Formula & Symmetry & System & expt. & Theory & Remark & Work function [eV] \\
\hline
monoclinic ordered W0.5Mo0.5STe & Cm, #8 & sheet, 2 ML & - & LAK & - & 2.98 \\
cubic AuCdSb & F-43m, #216 & (110) surface, 9.4 Å thin film & - & LDA & - & 4.43 \\
Cr3Si & Fm-3m & (110) surface, 8.0 Å film & Cr3Si (phase not stated): work function 3.23 eV (1400 K, thermionic emission) & vdW-DF-cx & doubtful & 4.75 \\
B1 LaTe & - & (110) surface, 6.8 Å thin film & - & rVV10 & - & 3.00 \\
marcasite FeTe2 & Pnnm, #58 & (010) surface, 18.8 Å thin film & - & LDA & doubtful & 5.00 \\
hexagonal BaSi2 & P6/mmm, #191 & (11-20) surface, 12.3 Å thin film & - & GGA-PBE & - & 3.04 \\
tetragonal Pt3In5Ga & I-4m2, #119 & (100) surface, 6.8 Å thin film & - & GGA-PBE & - & 4.30 \\
trigonal GeMg2Se3 & P-3m1, #164 & (11-20) surface, 5.9 Å thin film & - & GGA-PBE & - & 4.38 \\
tetragonal MoB & - & (110) surface, 5.5 Å thin film & - & GGA-PBEsol & - & 4.69 \\
tetragonal CaPd2As2 & I4/mmm, #139 & (100) surface, 8.6 Å thin film & - & LDA & - & 4.41 \\
Sb2SeTe2 & - & P incorporated on the Se sublattice in a sheet, 25% P doping & - & GGA-PBEsol & doubtful & 5.01 \\
orthorhombic ordered Zr0.5Ti0.5FeH & Amm2, #38 & (010) surface, 6.0 Å thin film & - & r²SCAN & doubtful & 3.60 \\